DFT results

| compound | symmetry | theory | volume [Å³/atom] |
|---|---|---|---|
| BiLaTe | P4/nmm, No. 129 | GGA-PBEsol | 31.4 |
| BiAsS | Pnma, No. 62 | PET-OMAD-S (machine-learned potential) | 23.6 |